formula & space group & system & functional & remark & electron affinity [eV] \\
\hline
SrH₂PbO₂Br₂(010) & #8 & slab thickness = 8.1 Å & r²SCAN & - & 2.08 \\
HgAsP(112̄0) & #156 & slab thickness = 7.0 Å & HSE06 & doubtful: this k-mesh is coarse for a metal & 4.50 \\
half-Heusler LuPtSb(110) & #216 & slab thickness = 11.4 Å & HSE06 & - & 3.64 \\
CaZnSbH & R3m & (11-20) surface, 4.3 Å film & mBEEF & - & 2.80 \\